First-principles data

1. gadolinium gallium oxide (GdGa$_3$O$_6$) (Cm, No. 8), on the lattice of InGa3O6: HSEsol net magnetic moment μ 0.70 μ_B/atom
2. V2MoReSeS7, sheet: DFT-PBE net magnetic moment μ 0.08 μ_B/atom
3. TiV2NbO8 (C2/m): DFT-PBEsol net magnetic moment μ 0.25 μ_B/atom
4. AuMnP (P-62m), on the lattice of CuMnP: DFT-PBEsol net magnetic moment μ 0.44 μ_B/atom
5. CuFeOSe (P4/nmm, No. 129), on the lattice of CuFeOS: SCAN net magnetic moment μ 1.13 μ_B/atom
6. rubidium thallium chromium oxide (RbTl$_2$CrO$_3$) (Pnma, No. 62): PBE+U net magnetic moment μ 0.42 μ_B/atom
7. Lu2MnAg5B2 (P4/mbm): DFT-PBE net magnetic moment μ 0.38 μ_B/atom
8. gadolinium silver titanium oxide (GdAgTi$_2$O$_6$) (Pmc2$_1$, No. 26): PBE+U net magnetic moment μ 0.70 μ_B/atom
9. Fe6GeSi (P4/mmm), +1% biaxial strain in the (001) plane: PW91 net magnetic moment μ 1.57 μ_B/atom
10. MnTe (Cmcm), +4.5% biaxial strain in the (001) plane: DFT-HSE06 net magnetic moment μ 0.00 μ_B/atom
11. Mn (Fmmm), at 20 GPa: DFT-PBE net magnetic moment μ 0.00 μ_B/atom
12. nickel tungsten oxide (NiWO$_4$) (P2/c, No. 13), +1.2% uniaxial strain along [100]: DFT-PBE net magnetic moment μ 0.33 μ_B/atom
13. manganese bismuth telluride (MnBi$_2$Te$_4$) (R$\bar{3}$m, No. 166), +4.5% uniaxial strain along [11-20], other dimensions held: DFT (LDA) (remark: not the ground state) net magnetic moment μ 0.71 μ_B/atom
14. potassium silver vanadium oxide (KAgV$_3$O$_7$) (Fmmm, No. 69): PBE+U net magnetic moment μ 0.25 μ_B/atom
15. La-Co compound La$_2$Co$_3$ (Cmce, No. 64), +2% biaxial strain in the (001) plane: DFT-PBEsol net magnetic moment μ 0.40 μ_B/atom
16. indium vanadium selenide (InVSe$_4$) (P2$_1$/c, No. 14), spins alternating (001) planes: DFT (LDA) net magnetic moment μ 0.00 μ_B/atom